Computed values

Within PET-OMat-S (machine-learned potential), rhombohedral Li-Ni-Ga compound Li2Ni3Ga (R-3m, No. 166) is found to have a formation energy of -0.21 eV per atom. Within GGA-PBE, trigonal titanium niobium aluminum carbide (TiNb3Al2C2) (P-3m1, No. 164) (biaxially strained by -1% in the (0001) plane) is found to have an out-of-plane strain normal to (0001) of 0.707 %.